detachment of the CH₂CHCHCHCHCH ring from Ru(cyclo[CH₂CHCHCHCHCH])(C₆H₆)* on Ru(101̄1), with the ring and Ru(C₆H₆) both remaining adsorbed by RPBE//rev-vdW-DF2 (remark: this method puts whole depositions too far uphill) → reaction energy with each species adsorbed separately -0.01 eV
reaction MoF₆* + Si* → MoF₅* + SiF* on the Mo(110) surface by r2SCAN+rVV10//rev-vdW-DF2 (remark: this method puts whole depositions too far uphill; an adsorbed state has a lower form, perhaps behind a barrier) → reaction energy with each species adsorbed separately -2.09 eV
reaction CHCHCH* + O* → CHCHC* + OH* on the Rh(211) surface by rev-vdW-DF2 (remark: not checked against measurements) → reaction energy with each species adsorbed separately -0.64 eV
amorphous SiO2 with 4.1 OH per nm², reaction O-H* + Hf(NEtMe)4 → O-Hf(NEtMe)3* + HNEtMe (Hf(NEtMe)4 = tetrakis(ethylmethylamido)hafnium) at a full inhibitor layer of butylphosphonic acid (bound by BuPO3H2 + OH* → PC4H10O3* + H2O; 3.4 per nm²), less one molecule per cell,, 1.45 nm² cell by ωB97M-V//r2SCAN+rVV10 (remark: not checked against measurements; one patch of a glass that a learned potential made; the separated products may be too high; the slab has a lower form) → ΔE_rxn (separated reactants → separated products) -1.34 eV
oxygen loss from adsorbed CH₃O (CH₃O* → CH₃* + O*) on the Ni/Si-terminated NiSi(010) slab with bulk axes b < a < c by rev-vdW-DF2 (remark: not checked against measurements) → reaction energy with each species adsorbed separately -1.28 eV
step from cyclo[C(CHCH)CHCHCHCH]* and O* (initial state) to cyclo[C(CHC)CHCHCHCH]* and OH* (final state) on the Ir(111) facet by rev-vdW-DF2 (remark: not checked against measurements) → reaction energy with each species adsorbed separately 0.31 eV
reaction Cu(acac)* → Cu* + acac* on Cu(111), acac: acetylacetonate by r2SCAN+rVV10//rev-vdW-DF2 (remark: this method puts whole depositions too far uphill) → reaction energy with each species adsorbed separately 0.52 eV